| Formula | Symmetry | System | Functional | Cell volume per atom [Å^3/atom] |
|---|---|---|---|---|
| PdPtSe2Te2 | P3m1, #156 | +1% uniaxial strain parallel to [11-20] | PBEsol | 21.7 |
| C3Ta2Zr | C2/m, #12 | C2/m site ordering, fraction of unlike pairs = 44% | PBEsol | 11.5 |